Calculated properties

We ran r2SCAN meta-GGA on half-Heusler SnPtMn (space group F-43m, No. 216) and found that its net magnetic moment is 1.31 μB per atom. In experiments on it, the saturation moment per atom is 1.17 μB (ground state).
We ran TPSS on Sc6YN7 (space group C2/m, No. 12) ((010) biaxial strain, ε = +2%) and found that its energy relative to the unstrained cell is 11.77 meV/atom and its mean in-plane stress, positive in tension is 8.511 GPa.
We ran r2SCAN meta-GGA on a freestanding sheet of Bi5SbSeTe8 and found that its mean electron effective mass is 0.11 electron masses.
We ran SevenNet-0 (machine-learned potential) on IrSb3 (space group Im-3) (-1.6% uniaxial strain along [111]) (remark: without LO-TO splitting) and found that its highest zone-center phonon frequency is 178 cm⁻¹.
We ran PET-MAD-S 1.6 (machine-learned potential) on W2NbTa (space group Pm, No. 6) and found that its volume is 16.9 Å³ per atom.
When Mo3WN2 (space group Imm2, No. 44) ((001) biaxial strain, ε = -1.5%) is calculated with DFT (PBE), the density of states within about 0.2 eV of the Fermi level is 0.519 states/eV per atom, the energy relative to the unstrained cell is 8.322 meV/atom and the mean in-plane stress, positive in tension is -7.776 GPa.
We ran SevenNet-l3i5 (machine-learned potential) on hcp Pd (remark: without LO-TO splitting) and found that its highest zone-center phonon frequency is 191 cm⁻¹.
We ran LDA (VWN) on AlBi3N4 (space group P-43m, No. 215) and found that its density of states within about 0.2 eV of the Fermi level is 0.368 states/eV per atom.
We ran PET-OMat-S (machine-learned potential) on Zr3Hf3N4 (space group Cm, No. 8) and found that its formation energy is -1.50 eV per atom.
We ran r2SCAN meta-GGA on SnRb2F6 (space group Fm-3m, No. 225) and found that its formation energy is -2.97 eV per atom.
We ran DFT (PBEsol) on Cr2Nb2CN (space group P4mm, No. 99) (-3% uniaxial strain parallel to [100]) and found that its density of states within about 0.2 eV of the Fermi level is 0.391 states/eV per atom, its energy relative to the unstrained cell is 15.14 meV/atom and its uniaxial stress, positive in tension is -14.79 GPa.
When Sn2CuAgNi4 (space group R-3m, No. 166) is calculated with PET-OMat-S (machine-learned potential), the volume is 14.0 Å³ per atom.
We ran vdW-DF-cx on Nb3Au (space group Pm-3n) and found that its density of states within about 0.2 eV of the Fermi level is 1.403 states/eV per atom.
When PbHgSe2 (space group P-6m2) is calculated with rev-vdW-DF2, the formation energy is -0.10 eV per atom.
When BiZrBaNaO6 (space group F-43m, No. 216) is calculated with GLLB-SC (remark: doubtful), the hole mass (harmonic mean over directions) is 2.374 m_e.
When CrRb2I6O18 (space group P-1, No. 2) is calculated with PBE+U, the calculated gap between filled and empty bands at the mesh's k-points, which can be wider than the band gap (0 if under 0.1 eV) is 0.90 eV.
We ran optB88-vdW on SiSSe (space group P3m1) (on the lattice of GeSSe) and found that its elastic constant C13 is 6.44 GPa, its elastic constant C33 is 23.82 GPa, its elastic constant C44 is 12.08 GPa and its Poisson's ratio (Hill average) is 0.197.
When Bi2Sb2Se3STe2 (space group Pm) is calculated with DFT (PBE), the calculated smallest direct gap is 0.545 eV.
We ran optB88-vdW on IrCoSi4 (space group P4/mmm, No. 123) and found that its density of states within about 0.2 eV of the Fermi level is 0.363 states/eV per atom.
We ran SevenNet-0 (machine-learned potential) on half-Heusler CoZrSb and found that its volume is 19.3 Å³ per atom.
We ran PET-OMat-S (machine-learned potential) on Co2IrRu (space group C2/m, No. 12) (+1.6% uniaxial strain parallel to [010]) and found that its energy relative to the unstrained cell is 3.603 meV/atom and its uniaxial stress, positive in tension is 5.578 GPa.
We ran SevenNet-l3i5 (machine-learned potential) on GaSb and found that its volume is 29.3 Å³ per atom.
We ran rSCAN on ZnCdSSe (space group R3m, No. 160) (remark: doubtful: it includes the strain energy of another functional's geometry) and found that its formation energy is -0.83 eV per atom.
When MnSn3Te4 (space group Pm-3m) is calculated with DFT (PBE) (remark: not the ground state), the net magnetic moment is 0.63 μB per atom.